Calculated properties

Crystal	Symmetry	Method	Remark	Formation energy [eV per atom]
CoPTe	P21/c	OFR2	doubtful: it includes the strain energy of another functional's geometry	-0.4
yttrium molybdenum oxide YMoO3	Pnma	r2SCAN meta-GGA	not the ground state	-2.8